| Crystal | Symmetry | Functional | Volume per atom [A^3/atom] |
|---|---|---|---|
| Zr3Pt2PdAlIn2 | Amm2 | HSE | 19 |
| Bi2Sb4Se3Te6 | Cm | r2SCAN+D3(BJ) | 32 |
| CuCoSnSe4 | Imma | r²SCAN | 21 |
| Cs5AuAs2 | R-3m | PET-OMAD-S (machine-learned potential) | 38 |